Computed values

tetragonal Co3Fe2Mn (space group No. 123), +1.2% biaxial strain in the (110) plane / MEAM (force field) (remark: without LO-TO splitting) / highest phonon wavenumber at q = 0 (without LO–TO splitting): 280 cm-1
tetragonal PtCoY2B (space group No. 123), +3% biaxial strain in the (110) plane / MACE-MPA-0 (machine-learned potential) (remark: without LO-TO splitting) / highest phonon wavenumber at q = 0 (without LO–TO splitting): 591 cm-1